Task: estimate the r²SCAN result for ZrTa5C2 (P4/mmm, No. 123).
Answer: net spin moment 0.00 μB per atom

Q: What does r²SCAN+rVV10 give for IrSbTe4 (P21/m, No. 11)?
A: The net spin moment is 0.00 μB per atom.

Task: estimate the r²SCAN result for Ca2Mn2As2PH (Cmcm, No. 63).
Answer: net spin moment 0.00 μB per atom

Task: estimate the r²SCAN+rVV10 result for CuPd2Te2 (C2).
Answer: net spin moment 0.00 μB per atom

Task: estimate the r²SCAN result for AgF2 (P41212).
Answer: net spin moment 0.00 μB per atom

Task: estimate the r²SCAN result for YMgFe2 (P63/mmc, No. 194).
Answer: net spin moment 0.00 μB per atom

Q: What does HSE06 give for Al2SiO5 (Pnnm)?
A: The net spin moment is 0.00 μB per atom.

Q: What does r²SCAN give for KBaNbMoO6 (Fddd, No. 70)?
A: The net spin moment is 0.00 μB per atom.

Q: What does r²SCAN give for lithium hexafluorosilicate (P321, No. 150)?
A: The net spin moment is 0.00 μB per atom.

Q: What does r²SCAN+U give for Na2MnP5O15 (P21/m, No. 11)?
A: The net spin moment is 0.00 μB per atom.

Task: estimate the r²SCAN result for CsLiMgBr4 (P63).
Answer: net spin moment 0.00 μB per atom

Task: estimate the r²SCAN result for Sr3O(O2)3 (P63/mcm, No. 193).
Answer: net spin moment 0.20 μB per atom

Q: What does HSE06 give for HfTa2SiB2O12 (I41md, No. 109)?
A: The net spin moment is 0.00 μB per atom.

Q: What does r²SCAN+U+rVV10 give for HgMnGeO4 (Pnma, No. 62)?
A: The net spin moment is 0.00 μB per atom.

Task: estimate the r²SCAN+rVV10 result for CaY2Po4 (P2/m).
Answer: net spin moment 0.00 μB per atom

Task: estimate the r²SCAN result for CeCoB4 (Pbam, No. 55).
Answer: net spin moment 0.00 μB per atom

Q: What does r²SCAN+rVV10 give for Ru3S5F2 (P21/c) (remark: the magnetic order is undecided)?
A: The net spin moment is 0.10 μB per atom.

Task: estimate the r²SCAN+U result for Cu3FeGa2Rh2O9 (P-6m2, No. 187) (remark: the magnetic order is undecided).
Answer: net spin moment 0.10 μB per atom

Task: estimate the HSE06 result for Ba2Fe3O6(O2) (I222, No. 23).
Answer: net spin moment 0.00 μB per atom

Task: estimate the r²SCAN result for antiperovskite La3AlN (Pm-3m).
Answer: net spin moment 0.00 μB per atom

Q: What does HSE06 give for LiMnP (P4/nmm, No. 129)?
A: The net spin moment is 0.00 μB per atom.

Q: What does r²SCAN give for TaMn2Fe6 (Cmc21, No. 36)?
A: The net spin moment is 1.88 μB per atom.

Task: estimate the r²SCAN+rVV10 result for LiBrF4 (P4/nmm, No. 129).
Answer: net spin moment 0.00 μB per atom

Task: estimate the r²SCAN result for Ta3Fe2Si (Fd-3m).
Answer: net spin moment 0.00 μB per atom

Q: What does r²SCAN+U give for Rb7Cu6O13 (Cmcm) (remark: the magnetic order is undecided)?
A: The net spin moment is 0.04 μB per atom.

Task: estimate the r²SCAN+U result for titanium borate (C2/c, No. 15) (remark: the magnetic order is undecided).
Answer: net spin moment 0.20 μB per atom

Q: What does r²SCAN+rVV10 give for MoGeSiP6 (P1, No. 1)?
A: The net spin moment is 0.00 μB per atom.

Task: estimate the r²SCAN+U result for Fe3InO6 (Cm).
Answer: net spin moment 0.50 μB per atom

Task: estimate the r²SCAN result for karelianite (vanadium(III) oxide) (remark: the magnetic order is undecided).
Answer: net spin moment 0.00 μB per atom

Q: What does r²SCAN+rVV10 give for Ca3ZrO5 (C2/m, No. 12)?
A: The net spin moment is 0.00 μB per atom.

Task: estimate the HSE06 result for CdFe2Te4 (I-4, No. 82).
Answer: net spin moment 0.00 μB per atom

Task: estimate the r²SCAN result for Ta6Mo12Ga5AlB24 (Pmmm).
Answer: net spin moment 0.00 μB per atom